First-principles data

GGA-PBEsol run on Al2BN3 [P3m1] finished: directionally averaged hole effective mass (harmonic mean) = 0.826 m₀
GGA-PBEsol run on MgSiO3 [Cm], at 2.5 GPa (remark: doubtful) finished: directionally averaged hole effective mass (harmonic mean) = 1.584 m₀
GGA-PBE run on M'-YTaO4 [P2/c] finished: directionally averaged hole effective mass (harmonic mean) = 1.896 m₀
GGA-PBEsol run on tetragonal copper(I) tetraiodomercurate(II) finished: directionally averaged hole effective mass (harmonic mean) = 0.366 m₀
WC run on tetragonal tungsten trioxide [P4/nmm] (remark: doubtful) finished: directionally averaged hole effective mass (harmonic mean) = 1.681 m₀
GFN1-xTB (tight binding) run on GeC7 [P-43m], -0.5% biaxial strain in the (001) plane finished: directionally averaged hole effective mass (harmonic mean) = 0.463 m₀, elastic strain energy = 0.869 meV per atom, mean in-plane stress (negative in compression) = -3.922 GPa
PBE+D3(BJ) run on F12Li2TiW [R-3m], (0001) plane strained biaxially by +3% (remark: doubtful) finished: directionally averaged hole effective mass (harmonic mean) = 6.830 m₀
LDA run on beta-Ge3N4 [P63/m] finished: directionally averaged hole effective mass (harmonic mean) = 5.284 m₀
LDA (VWN) run on PbAl2HfO6 [P4/mmm] (remark: doubtful) finished: directionally averaged hole effective mass (harmonic mean) = 0.473 m₀
GGA-PBEsol run on AgH2LiO2 [Pma2], pressure: 6 GPa (remark: doubtful) finished: directionally averaged hole effective mass (harmonic mean) = 1.582 m₀
rVV10 run on ScGe2SbTe5 [P3m1], -2.4% biaxial strain in the (0001) plane, other dimensions held finished: directionally averaged hole effective mass (harmonic mean) = 0.112 m₀, elastic strain energy = 11.58 meV per atom, mean in-plane stress (negative in compression) = -2.667 GPa
GGA-PBE run on Al2In3N6Sc [P31m], [11-20] axis strained by -2.4%, remaining dimensions unchanged finished: directionally averaged hole effective mass (harmonic mean) = 0.498 m₀, elastic strain energy = 6.002 meV per atom, tension-positive uniaxial stress = -5.820 GPa
rVV10 run on aluminum chloride [R-3] (remark: doubtful) finished: directionally averaged hole effective mass (harmonic mean) = 2.133 m₀
GGA-PBEsol run on HfO6Pb2Zr [Fm-3m], at the lattice parameters of Pb2HfTiO6 finished: directionally averaged hole effective mass (harmonic mean) = 0.412 m₀
PBEsol+D3(BJ) run on Ga3InS4 [P3m1], at the lattice parameters of InGa3Se4 finished: directionally averaged hole effective mass (harmonic mean) = 0.530 m₀
GGA-PBEsol run on Mo2SSe3 [P-6m2], (0001) plane strained biaxially by -1% finished: directionally averaged hole effective mass (harmonic mean) = 1.216 m₀
GGA-PBE run on yttrium scandate [P63/mmc] (remark: doubtful) finished: directionally averaged hole effective mass (harmonic mean) = 1.411 m₀
GGA-PBEsol run on BiO6ScY2 [R3] finished: directionally averaged hole effective mass (harmonic mean) = 5.601 m₀
GGA-PBE run on lithium hexafluorophosphate [R-3], (0001) plane strained biaxially by +2% (remark: doubtful) finished: directionally averaged hole effective mass (harmonic mean) = 6.513 m₀
revTPSS run on LaO8Si2Ta [I-4m2] (remark: doubtful) finished: directionally averaged hole effective mass (harmonic mean) = 1.335 m₀
GGA-PBEsol run on Ti2Pt2GeSi [R3m], +1% biaxial strain in the (11-20) plane finished: directionally averaged hole effective mass (harmonic mean) = 0.678 m₀, elastic strain energy = 3.031 meV per atom, mean in-plane stress (negative in compression) = 2.817 GPa
GLLB-SC run on AsGe2S5Sb [P3m1] finished: directionally averaged hole effective mass (harmonic mean) = 0.987 m₀
r²SCAN run on Ba2SnTiO6 [P4mm], +3% shear strain between [001] and [100] (remark: doubtful) finished: directionally averaged hole effective mass (harmonic mean) = 1.163 m₀
optB88-vdW run on SrO2 [I4/mmm], on the lattice of BaO2 finished: directionally averaged hole effective mass (harmonic mean) = 2.475 m₀